In-Ga-Zn oxide (amorphous, 3:2:1 metal atomic ratio), O atom (bonded to 2 In and 1 Ga at 1.87 to 2.20 Å), melt-quench model no. 7, without defects / r2SCAN with semicore states (remark: such values missed their lab check; a learned potential made the glass) / oxygen-17 quadrupolar coupling C_Q: 4.76 MHz
In-Ga-Zn oxide (amorphous, 1:4:1 metal atomic ratio), O atom (bonded to 3 Ga; 3.73 Å from the defect) at interstitial H (charge -1; as a hydroxyl; nearest metals Ga at 2.3 Å, Ga at 2.5 Å, Ga at 2.5 Å, Ga at 2.9 Å and In at 3.3 Å) / HSE06 on r2SCAN geometries (remark: such values missed their lab check; a learned potential made the glass; metals trap two of the electrons, and in HSE06 such forms are almost never as stable as charge +1; includes a lasting rearrangement of the glass) / oxygen-17 quadrupolar coupling C_Q: 5.57 MHz
amorphous Ga-Zn oxide (Ga:Zn = 1:1), O atom (bonded to 2 Ga and 2 Zn; 3.38 Å from the defect) at an O vacancy with one H 2.5 Å away (charge -1; as H on metal; the missing O was bonded to 1 Ga and 2 Zn; the metals nearest to the vacant site are Ga at 1.6 Å, Zn at 1.7 Å, Zn at 2.2 Å, Ga at 2.9 Å and Ga at 3.3 Å) / r2SCAN meta-GGA (remark: such values missed their lab check; a learned potential made the glass; metals trap two of the electrons) / oxygen-17 quadrupolar coupling C_Q: -4.34 MHz / quadrupolar asymmetry parameter ηQ: 0.53
amorphous Ga-Zn mixed oxide with a molar Ga-to-Zn ratio of 2:1, O atom (neighbours Ga at 1.83 Å (which has 4 O), Ga at 1.90 Å (3 O), Zn at 2.09 Å (4 O); 2.79 Å from the defect) at interstitial H (charge -1; as H on metal; nearest metals Ga at 1.6 Å, Ga at 2.7 Å, Zn at 3.0 Å, Zn at 3.0 Å and Ga at 3.1 Å) / HSE06 on r2SCAN geometries (remark: such values missed their lab check; a learned potential made the glass; usually not the lowest form at this charge) / oxygen-17 quadrupolar coupling C_Q: 5.48 MHz / quadrupolar asymmetry parameter ηQ: 0.76
amorphous In-Ga oxide (In:Ga = 2:1), O atom (bonded to 3 In and 1 Ga; 2.40 Å from the defect) at interstitial H (charge -1; as a hydroxyl; nearest metals In at 2.5 Å, In at 2.6 Å, In at 2.7 Å, Ga at 2.8 Å and Ga at 3.1 Å) / r2SCAN meta-GGA (remark: such values missed their lab check; a learned potential made the glass; metals trap two of the electrons, and in HSE06 such forms are almost never as stable as charge +1; includes a lasting rearrangement of the glass) / oxygen-17 quadrupolar coupling C_Q: -2.32 MHz / quadrupolar asymmetry parameter ηQ: 0.52
In-Ga-Zn oxide (amorphous, 2:3:1 metal atomic ratio), O atom (bonded to 2 In and 1 Ga; 2.71 Å from the defect) at an O vacancy holding one H (charge +1; as H on metal; the missing O was bonded to 1 In, 2 Ga and 1 Zn; nearest metals Ga at 1.8 Å, Zn at 2.2 Å, In at 2.4 Å, Ga at 3.1 Å and Zn at 3.5 Å) / HSE06 on r2SCAN geometries (remark: such values missed their lab check; a learned potential made the glass; includes a lasting rearrangement of the glass) / oxygen-17 quadrupolar coupling C_Q: 5.24 MHz